{"compound": "dehydrated amorphous SiO2 with strained, exposed Si sites and 1.4 free OH/nm²", "system": "surface Si atom (bonded to 3 O, and to O of the adsorbate; 1.3 Å below the adsorbate-free surface's top heavy atom) beside reacted SiPh(OMe)3 (split into C8H11O2Si (on O) and CH3O (on Si)), coverage 0.69 × 10¹⁴ cm⁻²", "method": "r²SCAN on r²SCAN+rVV10 geometries", "remark": "one small patch, and a learned potential made the glass; the surface is metastable, as it has a lower form; other products may be lower", "Si Bader charge (ground state) [e]": 3.23, "net Bader charge of the core-ionized silicon atom, core-hole charge included [e]": 3.48}
{"compound": "Si(100)-2×1 surface saturated with H–Si–Si–OH dimers, all oriented the same way within a row", "system": "surface Si atom (bonded to 4 Si; 2.8 Å below the surface's top heavy atom; one of 8 alike)", "method": "r²SCAN on r²SCAN+rVV10 geometries", "Si Bader charge (ground state) [e]": -0.04, "net Bader charge of the core-ionized silicon atom, core-hole charge included [e]": -1.52, "range of initial-state Si 2p3/2 core-level shifts among like atoms (max − min) [eV]": 0.12}
{"compound": "4H-SiC", "system": "nearest-neighbor F_{i}–Cl_{C} pair, 4H polytype, +2 charge state, C site with 4 Si neighbors at 1.89 Å", "method": "r²SCAN", "Si Bader charge averaged over 2 atoms located 1.9 Å from the center of the defect [e]": 2.74, "atoms-in-molecules (AIM) charge of one carbon atom 2.7 Å from the defect's center [e]": -2.70, "C Bader charge averaged over 3 atoms located 2.8 Å from the center of the defect [e]": -2.69, "Si Bader charge averaged over 2 atoms located 2.8 Å from the center of the defect [e]": 2.73, "atoms-in-molecules (AIM) charge of one silicon atom 2.9 Å from the defect's center [e]": 2.74, "atoms-in-molecules (AIM) charge of one silicon atom 3.0 Å from the defect's center [e]": 2.74}
{"compound": "beta-Si3N4", "system": "Bi_{Si}, charge +1, atom: Si with 4 N at 1.73 to 1.77 Å, 3.8 Å from the defect", "method": "r²SCAN", "net Bader charge on Si in the ground state [e]": 3.08, "change in Si Bader charge relative to the perfect crystal [e]": 0.00}